First-principles data

According to PET-OMAD-S (machine-learned potential), Rb2TeCl2Br4 [#87] has a lowest optical phonon at the zone centre (negative if imaginary) of -28.08 cm⁻¹. According to DFT-r2SCAN, VTi2CN2 [#139] has a lattice constant a of 2.961 Å and a lattice constant c of 12.77 Å. According to OFR2, the Te_{Se} defect in SnY5Se4 [#87] (1 out of 12) (remark: doubtful: it includes the strain energy of another functional's geometry) has a substitution energy of 1.0 eV. At the DFT-r2SCAN level, the (100) surface of In2GaTe3 [I4/mmm] (4.3 Å film) shows a mean distance to the nearest neighbour of 2.781 Å, a distance between the film's outermost nuclei of 4.144 Å and a shortest distance between two atoms of 2.644 Å.